{"formula": "CaN9", "sg": "I422, no. 97", "xc": "r2SCAN", "magnetic moment per atom [μ_B/atom]": 0.0}
{"formula": "Cs12(HF)(SH)6(SeH)4Te", "sg": "Pm, no. 6", "case": "(0 1 1) slab", "xc": "r2SCAN+rVV10", "surface energy [J m⁻²]": 0.3}